Computed values

Task: estimate the r²SCAN result for a pair made of a Mg atom occupying a Ga lattice site and an As-site vacancy in gallium(III) arsenide (charge state -2) (remark: such values missed their lab check; one k-point can split like atoms by about 0.3 eV).
Answer: initial-state ΔE_B(As 3d), defective minus perfect crystal, for a single atom 4.8 Å from the defect centre (lower signed value of 2 site types there) -0.42 eV and initial-state As 3d core-level binding energy shift relative to the pristine crystal for an atom 4.8 Å from the defect center (higher value of 2 inequivalent site types at that distance) -0.35 eV